Relaxed structures from a DFT study of B on Ga's site at the As core of the Lomer edge dislocation in GaAs (F-43m)

They can include metastable forms and reference structures, such as a clean host or a free molecule. Learned potentials proposed many of the starting structures, and made any amorphous part.

The defect in the dipole's cell (As280BGa279), relaxed in r2SCAN:
560
Lattice="19.9079 -20.1493 -2.0116 19.9108 20.1493 1.9971 0 0 16.0337" pbc="T T T"
Ga 27.827 -0.533 -0.06
Ga 19.944 -18.004 -0.008
As 22.039 -16.565 -0.009
As 18.066 -16.513 -0.008
Ga 24.43 -12.281 -0.01
Ga 20.437 -12.249 -0.008
Ga 16.54 -12.143 -0.005
Ga 12.61 -12.008 -0.025
As 26.51 -10.881 -0.01
As 18.527 -10.755 -0.006
As 22.452 -10.809 -0.009
As 10.614 -10.677 -0.008
As 14.619 -10.699 -0.015
Ga 8.633 -6.675 -0.003
Ga 12.597 -6.674 -0.005
Ga 16.494 -6.567 -0.005
Ga 20.366 -6.476 -0.008
Ga 24.381 -6.461 -0.009
Ga 28.469 -6.372 -0.011
Ga 32.58 -6.375 -0.012
As 10.614 -5.361 -0.004
As 6.727 -5.224 -0.003
As 14.503 -5.224 -0.005
As 18.352 -5.04 -0.007
As 22.317 -5.026 -0.008
As 26.361 -4.964 -0.011
As 34.693 -4.974 -0.012
As 30.524 -4.847 -0.01
Ga 9.397 -1.237 -0.004
Ga 11.832 -1.237 -0.004
Ga 5.549 -0.822 -0.001
Ga 15.678 -0.821 -0.007
Ga 1.533 -0.742 -0.001
Ga 19.691 -0.742 -0.009
Ga 23.718 -0.701 -0.009
Ga 37.308 -0.698 -0.014
Ga 33.197 -0.61 -0.023
Ga 28.783 2.698 1.918
As 19.552 -19.405 1.997
Ga 18.288 -15.096 1.996
Ga 22.255 -15.14 1.996
As 20.326 -13.671 1.997
As 24.344 -13.735 1.995
As 16.468 -13.524 1.997
Ga 18.527 -9.362 1.998
Ga 22.455 -9.362 1.996
Ga 26.501 -9.389 1.994
Ga 30.525 -9.399 1.993
Ga 10.616 -9.335 1.998
Ga 14.616 -9.346 1.99
As 8.606 -8.021 1.999
As 12.622 -8.018 1.998
As 16.569 -7.943 1.995
As 20.467 -7.9 1.997
As 24.466 -7.922 1.995
As 28.512 -7.87 1.994
Ga 10.615 -4.029 2.001
Ga 6.845 -3.864 2.002
Ga 14.386 -3.863 1.999
Ga 18.159 -3.627 1.997
Ga 22.132 -3.594 1.996
Ga 26.242 -3.483 1.976
Ga 34.828 -3.514 1.989
Ga 30.523 -3.339 1.987
As 8.791 -2.512 2
As 12.439 -2.512 2
As 5.12 -2.215 2.003
As 16.11 -2.213 1.997
As 20.048 -2.148 1.996
As 24.06 -2.113 1.994
As 36.991 -2.119 1.991
As 28.244 -1.958 1.956
As 32.824 -2.014 1.987
Ga 8.18 1.911 2.002
Ga 13.05 1.911 1.999
Ga 4.05 2.099 2.003
Ga 17.18 2.099 1.997
Ga 21.191 2.145 1.998
Ga 25.127 2.207 1.998
Ga 35.914 2.205 1.989
Ga 32.238 2.676 1.971
As 10.615 3.108 2
As 6.237 3.469 2.002
As 14.993 3.468 1.998
As 19.099 3.583 1.997
As 23.067 3.635 1.997
As 26.762 3.938 1.991
As 34.267 3.924 1.987
As 30.519 4.285 1.991
Ga 8.6 7.72 2
Ga 12.636 7.719 1.999
Ga 16.716 7.864 1.997
Ga 20.712 7.894 1.993
Ga 24.623 7.975 1.972
Ga 28.512 8.167 1.993
As 10.618 9.245 2
As 14.634 9.265 1.998
As 18.696 9.332 1.996
As 22.632 9.373 1.985
As 26.506 9.466 1.991
Ga 24.645 13.585 1.994
Ga 16.765 13.68 1.998
Ga 20.777 13.669 1.996
As 18.825 15.119 1.997
As 22.787 15.111 1.996
Ga 19.948 -18.003 4.001
As 22.041 -16.565 4
As 18.07 -16.512 4.001
Ga 24.431 -12.28 3.999
Ga 20.439 -12.247 4.001
Ga 16.539 -12.147 4.002
Ga 12.628 -11.982 4.003
As 26.511 -10.879 3.999
As 18.527 -10.757 4.002
As 22.453 -10.807 4.001
As 10.614 -10.675 4.004
As 14.634 -10.683 4.003
Ga 8.633 -6.679 4.005
Ga 12.597 -6.677 4.003
Ga 16.491 -6.574 4.002
Ga 20.367 -6.475 4
Ga 24.387 -6.452 3.993
Ga 28.471 -6.367 3.996
Ga 32.58 -6.371 3.994
As 10.614 -5.364 4.004
As 6.728 -5.227 4.005
As 14.502 -5.226 4.003
As 18.349 -5.044 4.001
As 22.318 -5.025 4
As 34.693 -4.971 3.994
As 26.368 -4.949 3.986
As 30.525 -4.841 3.991
Ga 9.398 -1.237 4.004
Ga 11.832 -1.237 4.004
Ga 5.552 -0.822 4.007
Ga 15.677 -0.821 4.002
Ga 1.539 -0.743 4.008
Ga 19.69 -0.743 4.001
Ga 23.728 -0.696 3.999
Ga 37.322 -0.699 3.995
Ga 27.827 -0.609 3.994
Ga 33.227 -0.616 3.994
As 7.748 0.53 4.006
As 13.48 0.53 4.003
As 3.675 0.695 4.008
As 17.554 0.695 4.001
As 21.584 0.744 4.001
As 25.622 0.819 4
As 35.427 0.817 3.994
As 31.762 1.348 3.986
As 29.277 1.359 3.955
Ga 10.615 4.635 4.004
Ga 6.4 4.912 4.006
Ga 14.831 4.911 4.003
Ga 18.884 5.008 4.001
Ga 22.85 5.051 4
Ga 26.679 5.303 4
Ga 34.364 5.298 3.993
Ga 30.519 5.576 4.001
As 8.58 6.216 4.005
As 12.651 6.215 4.004
As 16.795 6.412 4.002
As 20.814 6.475 4.001
As 24.666 6.626 3.998
As 28.513 6.837 3.999
As 32.53 6.832 3.994
Ga 14.643 10.756 4.003
Ga 18.691 10.779 4.001
Ga 22.622 10.775 3.991
Ga 26.515 10.812 3.996
As 16.681 12.219 4.002
As 20.679 12.239 3.997
As 24.565 12.214 3.997
As 12.631 12.277 4.003
Ga 22.981 16.523 4.001
Ga 19.013 16.551 4.002
As 21.092 18 4.001
As 19.552 -19.405 6.005
Ga 18.288 -15.096 6.006
Ga 22.255 -15.141 6.005
As 20.325 -13.672 6.005
As 24.344 -13.735 6.003
As 16.468 -13.524 6.008
Ga 18.528 -9.361 6.005
Ga 22.459 -9.356 6.004
Ga 26.502 -9.385 6.003
Ga 30.525 -9.396 6.002
Ga 10.616 -9.335 6.01
Ga 14.617 -9.346 6.015
As 8.606 -8.02 6.011
As 12.622 -8.018 6.009
As 16.569 -7.942 6.01
As 20.468 -7.898 6.004
As 24.471 -7.911 6.003
As 28.512 -7.865 6.002
Ga 10.615 -4.03 6.007
Ga 6.845 -3.864 6.008
Ga 14.386 -3.863 6.007
Ga 18.158 -3.628 6.004
Ga 22.131 -3.593 6.004
Ga 26.228 -3.508 6.002
Ga 34.83 -3.516 6
Ga 30.527 -3.354 6.001
As 8.791 -2.512 6.008
As 12.439 -2.513 6.008
As 5.12 -2.215 6.01
As 16.11 -2.214 6.006
As 20.046 -2.15 6.004
As 24.06 -2.114 6.004
As 36.994 -2.119 5.998
As 28.23 -2.01 6.002
As 32.827 -2.018 6
Ga 8.181 1.911 6.01
Ga 13.048 1.911 6.007
Ga 4.052 2.099 6.012
Ga 17.178 2.098 6.005
Ga 21.189 2.145 6.004
Ga 25.125 2.204 6.004
Ga 35.921 2.205 5.998
Ga 28.79 2.677 6.002
Ga 32.253 2.675 6.001
As 10.615 3.108 6.008
As 6.238 3.469 6.01
As 14.991 3.468 6.007
As 19.096 3.584 6.006
As 23.066 3.635 6.005
As 26.768 3.928 6.002
As 34.276 3.928 6
As 30.522 4.273 6.001
Ga 8.599 7.722 6.01
Ga 12.633 7.72 6.008
Ga 16.71 7.866 6.007
Ga 20.703 7.898 6.005
Ga 24.597 8.005 6.003
Ga 28.509 8.172 6.002
As 10.616 9.247 6.009
As 14.63 9.267 6.008
As 18.689 9.336 6.007
As 22.612 9.392 6.004
As 26.501 9.47 6.003
Ga 24.645 13.581 6.003
Ga 16.766 13.681 6.006
Ga 20.78 13.663 6.005
As 18.829 15.116 6.005
As 22.788 15.108 6.004
Ga 19.944 -18.004 8.01
As 22.039 -16.565 8.009
As 18.066 -16.513 8.009
Ga 24.431 -12.28 8.007
Ga 20.438 -12.247 8.009
Ga 16.541 -12.143 8.01
Ga 12.61 -12.008 8.032
As 26.511 -10.879 8.006
As 18.527 -10.755 8.01
As 22.453 -10.807 8.006
As 10.614 -10.677 8.016
As 14.619 -10.699 8.021
Ga 8.633 -6.675 8.013
Ga 12.597 -6.673 8.012
Ga 16.495 -6.566 8.011
Ga 20.368 -6.474 8.008
Ga 24.388 -6.451 8.013
Ga 28.471 -6.367 8.008
Ga 32.58 -6.371 8.007
As 10.615 -5.361 8.012
As 6.727 -5.224 8.013
As 14.503 -5.223 8.012
As 18.353 -5.039 8.01
As 22.319 -5.024 8.008
As 34.692 -4.97 8.007
As 26.368 -4.948 8.019
As 30.524 -4.841 8.011
Ga 9.398 -1.237 8.012
Ga 11.832 -1.238 8.012
Ga 5.552 -0.822 8.015
Ga 15.677 -0.822 8.01
Ga 1.539 -0.743 8.016
Ga 19.69 -0.744 8.009
Ga 23.728 -0.696 8.008
Ga 37.322 -0.699 8.003
Ga 27.827 -0.609 8.011
Ga 33.227 -0.616 8.007
As 7.749 0.53 8.014
As 13.48 0.53 8.011
As 3.675 0.695 8.016
As 17.553 0.695 8.009
As 21.584 0.744 8.007
As 25.622 0.819 8.008
As 35.427 0.816 8.002
As 31.762 1.348 8.015
As 29.277 1.359 8.049
Ga 10.615 4.635 8.013
Ga 6.401 4.912 8.015
Ga 14.831 4.911 8.011
Ga 18.884 5.008 8.01
Ga 22.85 5.051 8.009
Ga 26.679 5.304 8.005
Ga 34.364 5.298 8.007
Ga 30.519 5.576 8.002
As 8.58 6.216 8.014
As 12.651 6.215 8.012
As 16.795 6.412 8.011
As 20.814 6.475 8.01
As 24.666 6.626 8.008
As 28.513 6.837 8.005
As 32.53 6.832 8.007
Ga 14.642 10.759 8.013
Ga 18.691 10.781 8.012
Ga 22.622 10.775 8.017
Ga 26.515 10.812 8.01
As 16.68 12.222 8.012
As 20.679 12.24 8.014
As 24.565 12.214 8.009
As 12.63 12.281 8.013
Ga 19.014 16.55 8.009
Ga 22.982 16.522 8.009
As 21.094 18 8.009
As 19.543 -19.405 10.014
Ga 18.285 -15.097 10.014
Ga 22.253 -15.141 10.013
As 20.324 -13.672 10.013
As 24.344 -13.736 10.011
As 16.472 -13.518 10.014
Ga 18.528 -9.36 10.014
Ga 22.456 -9.362 10.011
Ga 26.501 -9.389 10.011
Ga 30.525 -9.399 10.01
Ga 10.615 -9.33 10.017
Ga 14.622 -9.338 10.015
As 8.606 -8.015 10.018
As 12.623 -8.015 10.016
As 16.573 -7.937 10.015
As 20.469 -7.899 10.013
As 24.466 -7.922 10.011
As 28.512 -7.87 10.01
Ga 10.615 -4.028 10.017
Ga 6.845 -3.862 10.018
Ga 14.386 -3.862 10.016
Ga 18.16 -3.625 10.014
Ga 22.132 -3.594 10.012
Ga 26.242 -3.483 10.029
Ga 34.827 -3.514 10.012
Ga 30.523 -3.339 10.016
As 8.791 -2.51 10.017
As 12.439 -2.511 10.017
As 5.12 -2.214 10.019
As 16.111 -2.213 10.015
As 20.049 -2.147 10.015
As 24.06 -2.113 10.013
As 36.99 -2.118 10.008
As 28.244 -1.958 10.049
As 32.823 -2.014 10.014
Ga 8.18 1.911 10.018
Ga 13.05 1.911 10.015
Ga 4.05 2.099 10.02
Ga 17.18 2.099 10.013
Ga 21.191 2.145 10.011
Ga 25.127 2.206 10.01
Ga 35.914 2.205 10.008
Ga 32.238 2.676 10.031
As 10.615 3.108 10.017
As 6.237 3.469 10.019
As 14.993 3.468 10.015
As 19.099 3.583 10.014
As 23.067 3.634 10.012
As 26.762 3.938 10.014
As 34.267 3.924 10.013
As 30.519 4.285 10.012
Ga 8.6 7.721 10.018
Ga 12.635 7.72 10.017
Ga 16.715 7.864 10.016
Ga 20.712 7.895 10.017
Ga 24.623 7.975 10.034
Ga 28.512 8.167 10.011
As 10.618 9.246 10.017
As 14.634 9.266 10.016
As 18.696 9.333 10.016
As 22.632 9.373 10.023
As 26.506 9.466 10.015
Ga 24.645 13.585 10.013
Ga 16.764 13.683 10.017
Ga 20.777 13.669 10.015
As 18.826 15.12 10.015
As 22.787 15.111 10.014
Ga 28.783 2.698 10.086
Ga 19.934 -18.003 12.018
As 22.033 -16.566 12.017
As 18.053 -16.515 12.017
Ga 24.431 -12.281 12.016
Ga 20.438 -12.248 12.017
Ga 16.542 -12.142 12.019
Ga 12.626 -11.983 12.02
As 26.511 -10.881 12.015
As 18.529 -10.754 12.018
As 22.453 -10.809 12.016
As 10.616 -10.671 12.021
As 14.633 -10.683 12.019
Ga 8.633 -6.673 12.022
Ga 12.597 -6.673 12.02
Ga 16.494 -6.567 12.019
Ga 20.367 -6.475 12.017
Ga 24.381 -6.46 12.015
Ga 28.47 -6.372 12.015
Ga 32.58 -6.374 12.014
As 10.615 -5.36 12.021
As 6.727 -5.223 12.022
As 14.503 -5.224 12.02
As 18.352 -5.04 12.018
As 22.317 -5.026 12.016
As 26.361 -4.964 12.016
As 34.693 -4.974 12.013
As 30.524 -4.847 12.013
Ga 9.398 -1.236 12.021
Ga 11.832 -1.236 12.022
Ga 5.55 -0.821 12.024
Ga 15.679 -0.82 12.019
Ga 1.533 -0.742 12.025
Ga 19.691 -0.741 12.02
Ga 23.718 -0.701 12.016
Ga 37.308 -0.697 12.012
Ga 33.197 -0.609 12.024
As 7.747 0.53 12.023
As 13.482 0.53 12.019
As 3.671 0.695 12.025
As 17.557 0.695 12.017
As 21.589 0.743 12.015
As 25.608 0.814 12.013
As 35.407 0.817 12.011
As 31.712 1.358 12.046
Ga 10.618 4.634 12.022
Ga 6.4 4.912 12.023
Ga 14.838 4.91 12.021
Ga 18.898 5.004 12.021
Ga 22.871 5.046 12.021
Ga 34.371 5.307 12.008
As 8.581 6.215 12.022
As 12.655 6.214 12.021
As 16.805 6.409 12.02
As 20.831 6.469 12.02
As 24.717 6.582 12.043
As 28.519 6.836 12.018
As 32.504 6.799 12.039
Ga 14.644 10.757 12.021
Ga 18.692 10.78 12.02
Ga 22.619 10.78 12.018
Ga 26.517 10.816 12.017
As 16.681 12.22 12.02
As 20.677 12.243 12.018
As 24.566 12.215 12.016
As 12.631 12.277 12.021
Ga 22.981 16.524 12.018
Ga 19.012 16.553 12.02
As 21.092 18.001 12.018
Ga 27.827 -0.533 12.065
Ga 26.742 5.239 12.066
Ga 30.493 5.528 12.05
As 29.213 1.517 12.244
As 19.544 -19.405 14.022
Ga 18.285 -15.098 14.021
Ga 22.253 -15.141 14.021
As 20.323 -13.673 14.021
As 24.343 -13.736 14.02
As 16.472 -13.518 14.024
Ga 18.528 -9.361 14.023
Ga 22.455 -9.362 14.02
Ga 26.501 -9.39 14.019
Ga 30.525 -9.4 14.018
Ga 10.615 -9.33 14.025
Ga 14.621 -9.338 14.024
As 8.606 -8.015 14.026
As 12.623 -8.016 14.024
As 16.573 -7.937 14.024
As 20.469 -7.899 14.022
As 24.466 -7.922 14.02
As 28.512 -7.871 14.018
Ga 10.614 -4.028 14.026
Ga 6.844 -3.862 14.026
Ga 14.386 -3.862 14.025
Ga 18.158 -3.626 14.022
Ga 22.129 -3.596 14.021
Ga 26.223 -3.508 14.019
Ga 34.827 -3.519 14.017
Ga 30.518 -3.355 14.018
As 8.79 -2.51 14.025
As 12.439 -2.512 14.026
As 5.119 -2.214 14.028
As 16.11 -2.213 14.023
As 20.047 -2.149 14.022
As 24.055 -2.116 14.021
As 36.987 -2.119 14.016
As 28.221 -2.006 14.019
As 32.816 -2.027 14.017
Ga 8.18 1.911 14.027
Ga 13.059 1.912 14.024
Ga 4.046 2.099 14.029
Ga 17.205 2.1 14.022
Ga 21.252 2.148 14.021
Ga 25.228 2.21 14.021
Ga 35.894 2.206 14.015
B 28.886 2.723 14.019
Ga 32.252 2.695 14.017
As 10.619 3.108 14.025
As 6.235 3.468 14.027
As 15.008 3.466 14.024
As 19.136 3.579 14.022
As 23.15 3.634 14.022
As 27.059 3.76 14.019
As 34.263 3.948 14.017
As 30.373 4.133 14.018
Ga 8.6 7.72 14.026
Ga 12.636 7.719 14.025
Ga 16.716 7.864 14.023
Ga 20.711 7.895 14.022
Ga 24.609 7.991 14.02
Ga 28.514 8.173 14.019
As 10.618 9.245 14.025
As 14.634 9.265 14.024
As 18.695 9.333 14.023
As 22.623 9.384 14.02
As 26.505 9.469 14.02
Ga 24.645 13.585 14.02
Ga 16.765 13.681 14.024
Ga 20.777 13.669 14.022
As 18.826 15.119 14.023
As 22.787 15.111 14.022
As 29.213 1.517 15.793
As 7.747 0.53 16.031
As 13.482 0.53 16.028
As 3.671 0.694 16.033
As 17.557 0.695 16.027
As 21.588 0.743 16.028
As 25.609 0.814 16.029
As 35.407 0.817 16.02
As 31.712 1.358 15.989
Ga 10.618 4.634 16.029
Ga 6.4 4.912 16.031
Ga 14.838 4.91 16.027
Ga 18.898 5.004 16.024
Ga 22.872 5.046 16.022
Ga 26.742 5.239 15.973
Ga 34.371 5.307 16.025
Ga 30.493 5.528 15.986
As 8.581 6.215 16.03
As 12.655 6.213 16.028
As 16.805 6.409 16.026
As 20.831 6.469 16.024
As 24.717 6.582 15.997
As 28.519 6.836 16.02
As 32.504 6.799 15.995
Ga 14.644 10.756 16.028
Ga 18.692 10.779 16.027
Ga 22.619 10.78 16.023
Ga 26.517 10.815 16.023
As 16.681 12.219 16.028
As 20.677 12.243 16.026
As 24.566 12.215 16.024
As 12.631 12.276 16.029
Ga 22.981 16.524 16.026
Ga 19.011 16.552 16.027
As 21.091 18.001 16.026
